First-principles data

When the band of the Al-O stretch of OH bonded to Al (mixed with the bend of OH bonded to Al; motion of the slab's own bonds; 4 modes per cell) at the reacting site before the step O-H* + HfCl4 → O-HfCl3* + HCl on AlN(10-10), with one OH on each top Al and one H on each top N (0.9 nm² cell) is calculated with r²SCAN+rVV10 (remark: not checked against measurements), the infrared intensity (per cell, field normal to the surface) is 250 km/mol.

When the reaction O-Si(SiCl3)Cl2* + H2O + NH3 → O-Si(SiCl3)Cl(OH)* + NH3·HCl (co-reactant's ligand exchange; following O-H* + Si2Cl6 → O-Si(SiCl3)Cl2* + HCl; the grafted Si is bonded to one O of the surface; SiCl3 = trichlorosilyl) on α-cristobalite SiO2(101) with a single-silanol density of 4.9 nm⁻² (computational cell spanning 1.63 nm^2) is calculated with r²SCAN+rVV10 (remark: this method missed its lab check on barriers), the activation barrier (from the adsorbed state) is 0.20 eV, the transition-state energy (relative to the separated reactants) is -1.12 eV and the reverse barrier (from the adsorbed products) is 1.19 eV.

We ran HISS on nitrogen substituting for oxygen near the interface of amorphous Al2O3 on amorphous InGaZn4O7 (a-InGaZn4O7 side of interface 1, d = 2.2 Å) (remark: one site in one model; a metastable level in HSE06; the glass itself may hold the carrier; includes a wider rearrangement of the stack; the same calculation in HSE06 missed its lab check) and found that its transition level above valence band of amorphous InGaZn4O7 (+2/+1) is 2.55 eV.

We ran r²SCAN on HSE06 geometries on the Hg_Hf defect in monoclinic hafnia (space group P21/c, No. 14) (charge -3, spin 1/2, about C1 symmetry, nucleus: O with 3 Hf at 2.03 to 2.15 Å, 2.55 Å from the atom with the most spin) (remark: this charge is never the stable one) and found that its quadrupole coupling eQVzz/h of ¹⁷O is -0.90 MHz and its net spin on the atom (in its Voronoi cell) is 0.055 electrons.

When the aqueous GeH2(SiH3)-SiH3 + HF reaction (Ge–Si cleavage, SiGe cluster model) (6 additional explicit water molecules, 1 M etchant, direct pathway without adduct formation) is calculated with ωB97M-V/C-PCM//B3LYP-D4 (remark: this method missed its lab check), the Gibbs energy of the reactant complex relative to the separated reactants (25 °C) is 32.9 kJ/mol, the Gibbs energy of the transition state relative to the separated reactants (Ge-F forms, Ge-Si breaks and H transfer, 25 °C) is 178.3 kJ/mol and the Gibbs energy of the product complex relative to the separated reactants (25 °C) is 26.7 kJ/mol.

When the reaction Ni(dmap)2* → Ni(CH3N(CH3)CH2C(CH3)O)(dmap)* + H* on Al/Ni-terminated NiAl(110) precovered with 4.9 Al(CH3) per nm² (1.64 nm² cell, dmap: 1-dimethylamino-2-propoxide) is calculated with harmonic transition-state theory on RPBE//rev-vdW-DF2 (remark: close to its periodic image, so may depend on the cell's size; the barrier may be too high, as the path starts above the reactants' lowest state), the log10 of the backward rate constant in s⁻¹ (300 °C, per site at unit coverages) is 13.1.

When the reaction W(CO)5* → W(CO)4* + CO* (further dissociation; following W(CO)6 → W(CO)5* + CO*; the grafted W is bonded to three Al of the surface) on bare Al(111) (1.10 nm² cell) is calculated with transition-state theory on rev-vdW-DF2//r²SCAN+rVV10 (remark: not checked against measurements), the log10 of the rate constant of crossing the barrier in s⁻¹ (100 °C) is 5.8, the log10 of the rate constant of crossing the barrier in s⁻¹ (200 °C) is 7.4, the log10 of the rate constant of crossing the barrier in s⁻¹ (300 °C) is 8.4 and the log10 of the rate constant of crossing the barrier in s⁻¹ (400 °C) is 9.1.

When Al diffusion along the coincidence interface of Cu(111) with Al-terminated wurtzite AlN(0001) (matched at 13:9 surface cells, rotated by 13.9°, AlN strained by -2.2% and -2.2%) is calculated with DFT (PBEsol) (remark: the same calculation in r2SCAN missed its lab check; an idealized interface), the migration barrier of the pair of substitutional Al and a vacancy on Cu sites (along [-101]) is 0.71 eV and the migration barrier of the pair of substitutional Al and a vacancy on Cu sites (along [1-21]) is 0.71 eV.